{"compound": "CoF2 on Co(0001)", "method": "rev-vdW-DF2", "zero-point energy change on adsorption [eV]": 0.02, "net Bader charge on the adsorbate [e]": -0.63, "work function change on adsorption (one adsorbate per 0.85 nm²) [eV]": 0.16, "highest harmonic wavenumber of the adsorbate [cm-1]": 540}
{"compound": "adsorbed Al(N(CH3)2)Cl2 on the Al-terminated (110) facet of Al3Ta", "method": "rev-vdW-DF2", "zero-point energy change on adsorption [eV]": 0.02, "net Bader charge on the adsorbate [e]": -0.92, "work function change on adsorption (one adsorbate per 1.4 nm²) [eV]": 0.10, "highest harmonic wavenumber of the adsorbate [cm-1]": 3002}
{"compound": "CH3CH2I on Rh(111)", "method": "rev-vdW-DF2", "zero-point energy change on adsorption [eV]": -0.02, "net Bader charge on the adsorbate [e]": 0.24, "work function change on adsorption (one adsorbate per 1.01 nm²) [eV]": -1.10, "highest harmonic wavenumber of the adsorbate [cm-1]": 3037}
{"compound": "MoF5 bound to the silicon-terminated (10-11) face of hexagonal-phase MoSi2", "method": "rev-vdW-DF2", "remark": "the surface itself rearranges", "zero-point energy change on adsorption [eV]": 0.02, "net Bader charge on the adsorbate [e]": -2.23, "work function change on adsorption (one adsorbate per 1.07 nm²) [eV]": 0.43, "highest harmonic wavenumber of the adsorbate [cm-1]": 622}
{"compound": "CpH adsorbed on Al-terminated Al3Ti(110)", "method": "rev-vdW-DF2", "zero-point energy change on adsorption [eV]": 0.02, "net Bader charge on the adsorbate [e]": -0.88, "work function change on adsorption (one adsorbate per 1.4 nm²) [eV]": -0.19, "highest harmonic wavenumber of the adsorbate [cm-1]": 3112}
{"compound": "Al(CH3CH(CH2)CH3)2(Me-amd) on Al/Sc-terminated Al3Sc(111)", "system": "Me-amd: N,N'-dimethylacetamidinate", "method": "rev-vdW-DF2", "zero-point energy change on adsorption [eV]": 0.03, "net Bader charge on the adsorbate [e]": -0.67, "work function change on adsorption (one adsorbate per 2.03 nm²) [eV]": -0.59, "highest harmonic wavenumber of the adsorbate [cm-1]": 3088}
{"compound": "CH2NH adsorbed on the (100) facet of RuAl with Al as the terminating layer", "method": "rev-vdW-DF2", "zero-point energy change on adsorption [eV]": 0.04, "net Bader charge on the adsorbate [e]": -1.60, "work function change on adsorption (one adsorbate per 1.07 nm²) [eV]": 0.06, "highest harmonic wavenumber of the adsorbate [cm-1]": 3295}
{"compound": "Al(C2H5)3(ads) on NiAl(110) with Al/Ni termination", "method": "rev-vdW-DF2", "zero-point energy change on adsorption [eV]": 0.01, "net Bader charge on the adsorbate [e]": -0.19, "work function change on adsorption (one adsorbate per 0.94 nm²) [eV]": -0.32, "highest harmonic wavenumber of the adsorbate [cm-1]": 2997}
{"compound": "CH2CHOH adsorbed on Ru(0001)", "method": "rev-vdW-DF2", "zero-point energy change on adsorption [eV]": -0.01, "net Bader charge on the adsorbate [e]": -0.28, "work function change on adsorption (one adsorbate per 1.02 nm²) [eV]": -0.74, "highest harmonic wavenumber of the adsorbate [cm-1]": 3496}
{"compound": "SiHF3/C54-TiSi2(131) (Si/Ti-terminated, axis convention a < b < c)", "method": "rev-vdW-DF2", "remark": "some starts fell apart, so it may be short-lived", "zero-point energy change on adsorption [eV]": -0.02, "net Bader charge on the adsorbate [e]": -0.86, "work function change on adsorption (one adsorbate per 1.11 nm²) [eV]": 0.59, "highest harmonic wavenumber of the adsorbate [cm-1]": 2211}
{"compound": "SiF2I2(ads) on NiSi(111) with Ni/Si termination", "method": "rev-vdW-DF2", "zero-point energy change on adsorption [eV]": 0.02, "net Bader charge on the adsorbate [e]": 0.04, "work function change on adsorption (one adsorbate per 1.16 nm²) [eV]": -0.15, "highest harmonic wavenumber of the adsorbate [cm-1]": 920}
{"compound": "Si2H6 adsorbed on Si-terminated NiSi2(111)", "method": "rev-vdW-DF2", "zero-point energy change on adsorption [eV]": 0.02, "net Bader charge on the adsorbate [e]": -0.04, "work function change on adsorption (one adsorbate per 1.15 nm²) [eV]": -0.04, "highest harmonic wavenumber of the adsorbate [cm-1]": 2150}
{"compound": "WOI on W(110)", "method": "rev-vdW-DF2", "zero-point energy change on adsorption [eV]": 0.04, "net Bader charge on the adsorbate [e]": -0.79, "work function change on adsorption (one adsorbate per 1.14 nm²) [eV]": -0.26, "highest harmonic wavenumber of the adsorbate [cm-1]": 662}
{"compound": "MoOI adsorbed on Mo(110)", "method": "rev-vdW-DF2", "zero-point energy change on adsorption [eV]": 0.03, "net Bader charge on the adsorbate [e]": -1.20, "work function change on adsorption (one adsorbate per 1.12 nm²) [eV]": -0.51, "highest harmonic wavenumber of the adsorbate [cm-1]": 467}
{"compound": "IrCl(CO)3(ads) on IrAl(110) with Al/Ir termination", "method": "rev-vdW-DF2", "remark": "some starts fell apart, so it may be short-lived", "zero-point energy change on adsorption [eV]": -0.01, "net Bader charge on the adsorbate [e]": -1.52, "work function change on adsorption (one adsorbate per 1.02 nm²) [eV]": 0.42, "highest harmonic wavenumber of the adsorbate [cm-1]": 2020}
{"compound": "cyclo[CH2CH2CH2CH2CH2CH2CHCH] adsorbed on Cu(111)", "method": "rev-vdW-DF2", "zero-point energy change on adsorption [eV]": 0.01, "net Bader charge on the adsorbate [e]": 0.02, "work function change on adsorption (one adsorbate per 0.9 nm²) [eV]": -1.10, "highest harmonic wavenumber of the adsorbate [cm-1]": 3004}
{"compound": "SiF2 adsorbed on Ir(111)", "method": "rev-vdW-DF2", "zero-point energy change on adsorption [eV]": 0.06, "net Bader charge on the adsorbate [e]": 0.70, "work function change on adsorption (one adsorbate per 1.03 nm²) [eV]": 0.34, "highest harmonic wavenumber of the adsorbate [cm-1]": 853}
{"compound": "Br* on Si-terminated tetragonal WSi2(112)", "method": "rev-vdW-DF2", "zero-point energy change on adsorption [eV]": 0.02, "net Bader charge on the adsorbate [e]": -0.64, "work function change on adsorption (one adsorbate per 1.24 nm²) [eV]": 0.23, "highest harmonic wavenumber of the adsorbate [cm-1]": 188}
{"compound": "H2O(ads) on CoSi2(110) with Co/Si termination", "method": "rev-vdW-DF2", "zero-point energy change on adsorption [eV]": 0.08, "net Bader charge on the adsorbate [e]": 0.03, "work function change on adsorption (one adsorbate per 1.21 nm²) [eV]": -0.50, "highest harmonic wavenumber of the adsorbate [cm-1]": 3683}
{"compound": "(110)-oriented RhAl with Al(N(CH3)2)2Cl adsorbed on its Al/Rh-terminated surface", "method": "rev-vdW-DF2", "zero-point energy change on adsorption [eV]": 0.05, "net Bader charge on the adsorbate [e]": -0.31, "work function change on adsorption (one adsorbate per 1.01 nm²) [eV]": -0.43, "highest harmonic wavenumber of the adsorbate [cm-1]": 2996}
{"compound": "SiCl3N(C(CH3)(NCH3))(CH3) adsorbed on Si-terminated MnP-type RhSi(011) (axes b < a < c)", "method": "rev-vdW-DF2", "remark": "a lower, chelated state may have been missed", "zero-point energy change on adsorption [eV]": 0.05, "net Bader charge on the adsorbate [e]": -0.11, "work function change on adsorption (one adsorbate per 1.58 nm²) [eV]": -1.07, "highest harmonic wavenumber of the adsorbate [cm-1]": 3074}
{"compound": "Hdmap adsorbed on Ni(111)", "system": "Hdmap: 1-dimethylamino-2-propanol", "method": "rev-vdW-DF2", "zero-point energy change on adsorption [eV]": 0, "net Bader charge on the adsorbate [e]": 0.08, "work function change on adsorption (one adsorbate per 0.85 nm²) [eV]": -1.16, "highest harmonic wavenumber of the adsorbate [cm-1]": 3648}
{"compound": "NH3 on the Si-terminated IrSi(011) surface (axes b < a < c)", "method": "rev-vdW-DF2", "zero-point energy change on adsorption [eV]": 0.12, "net Bader charge on the adsorbate [e]": 0.02, "work function change on adsorption (one adsorbate per 1.57 nm²) [eV]": -0.79, "highest harmonic wavenumber of the adsorbate [cm-1]": 3400}
{"compound": "HCN(ads) on CoAl(110) with Al/Co termination", "method": "rev-vdW-DF2", "zero-point energy change on adsorption [eV]": 0.07, "net Bader charge on the adsorbate [e]": -1.38, "work function change on adsorption (one adsorbate per 0.91 nm²) [eV]": -0.26, "highest harmonic wavenumber of the adsorbate [cm-1]": 2980}
{"compound": "Ta(CH3)3Cl2 adsorbed on the (10-12) facet of TaSi2 with Si as the terminating layer", "method": "rev-vdW-DF2", "zero-point energy change on adsorption [eV]": 0.11, "net Bader charge on the adsorbate [e]": -1.04, "work function change on adsorption (one adsorbate per 1.53 nm²) [eV]": -0.15, "highest harmonic wavenumber of the adsorbate [cm-1]": 3038}
{"compound": "CH3C(CH2)CH3 adsorbed on N/Ti-terminated TiN(100)", "method": "rev-vdW-DF2", "zero-point energy change on adsorption [eV]": 0.02, "net Bader charge on the adsorbate [e]": -0.06, "work function change on adsorption (one adsorbate per 1.07 nm²) [eV]": -0.37, "highest harmonic wavenumber of the adsorbate [cm-1]": 3128}
{"compound": "CH3CH2CH2N(CH3)CH3/θ-CuAl2(001) (Al-terminated)", "method": "rev-vdW-DF2", "zero-point energy change on adsorption [eV]": 0.05, "net Bader charge on the adsorbate [e]": -0.15, "work function change on adsorption (one adsorbate per 1.46 nm²) [eV]": -0.83, "highest harmonic wavenumber of the adsorbate [cm-1]": 3036}
{"compound": "CH3C(CH3)O* on γ-TiAl(110) with Al termination", "method": "rev-vdW-DF2", "zero-point energy change on adsorption [eV]": 0.02, "net Bader charge on the adsorbate [e]": -1.62, "work function change on adsorption (one adsorbate per 1.37 nm²) [eV]": -0.34, "highest harmonic wavenumber of the adsorbate [cm-1]": 2992}
{"compound": "PF3 adsorbed on Si-terminated PtSi(011) (axes b < a < c)", "method": "rev-vdW-DF2", "zero-point energy change on adsorption [eV]": 0.05, "net Bader charge on the adsorbate [e]": 0.10, "work function change on adsorption (one adsorbate per 1.58 nm²) [eV]": -0.05, "highest harmonic wavenumber of the adsorbate [cm-1]": 845}
{"compound": "MoO2I adsorbed on the (110) facet of Mo5Si3 with Si as the terminating layer", "method": "rev-vdW-DF2", "zero-point energy change on adsorption [eV]": 0.03, "net Bader charge on the adsorbate [e]": -1.92, "work function change on adsorption (one adsorbate per 1.01 nm²) [eV]": -0.06, "highest harmonic wavenumber of the adsorbate [cm-1]": 651}
{"compound": "BH2OC(CH3)(CHC(CH3)(O)) surface species on Pt(111)", "method": "rev-vdW-DF2", "zero-point energy change on adsorption [eV]": -0.09, "net Bader charge on the adsorbate [e]": -0.10, "work function change on adsorption (one adsorbate per 1.29 nm²) [eV]": -0.76, "highest harmonic wavenumber of the adsorbate [cm-1]": 3037}
{"compound": "SiCl2I2 adsorbed on Si-terminated NbSi2(10-12)", "method": "rev-vdW-DF2", "zero-point energy change on adsorption [eV]": 0.01, "net Bader charge on the adsorbate [e]": -0.01, "work function change on adsorption (one adsorbate per 1.53 nm²) [eV]": -0.44, "highest harmonic wavenumber of the adsorbate [cm-1]": 565}